At the LAK on r2SCAN geometries level, an In atom (bonded to 5 O; to 4 O without the defect; 1.95 Å from the defect) at an O vacancy (charge +2; the missing O was bonded to 2 In and 1 Zn; nearest metals Zn at 1.9 Å, In at 1.9 Å, In at 2.3 Å, In at 3.1 Å and In at 3.2 Å) in amorphous In-Ga-Zn oxide (In:Ga:Zn = 4:1:1) (remark: such values missed their lab check, which had only other elements; a learned potential made the glass) shows a quadrupole coupling C_Q of ¹¹⁵In of -149 MHz.